Calculated properties

InAg4Sn (space group C2/m)
functional: WC
remark: doubtful: it includes the strain energy of another functional's geometry
heat of formation: -0.01 eV per atom

CdHgSeS (space group Cc)
functional: TPSS
remark: doubtful: it includes the strain energy of another functional's geometry
heat of formation: -0.36 eV per atom

MnHg$_{3}$Se$_{4}$ (space group No. 111)
functional: MACE-MPA-0 (machine-learned potential)
heat of formation: -0.28 eV per atom

Al$_{6}$C$_{3}$TeS$_{2}$ (space group No. 5)
functional: r2SCAN meta-GGA
heat of formation: -0.49 eV per atom